Q: What does r²SCAN+rVV10 give for an unsupported 6-cation-layer (001) slab cleaved from ferroelectric o-HfO₂ (Pca21) (P along [001], 1×2 supercell, 2 each of OH⁻ on the (+) polar surface and H⁺ on the (−) polar surface, Hf-site doping with 1 Ba plus 1 O vacancy per 52 Å² supercell, Ba in cation layer 1 counted from the (+) surface) (remark: not checked against measurements)?
A: The mean effective coordination number (ECoN) of Ba is 7.2, the average Ba–ligand distance in the first coordination shell is 2.777 Å, the average Bader effective charge of Ba is 1.64 e, the distance from the O vacancy to the nearest Ba atom is 2.46 Å and the avg. bond-vector change (far from dopants) is 0.02 Å.